Calculated properties

Q: What does HSE06 give for orthorhombic ordered Ge₀.₇₅Sn₀.₂₅O₂ (Pmmm, No. 47)?
A: The calculated band gap is 3.13 eV.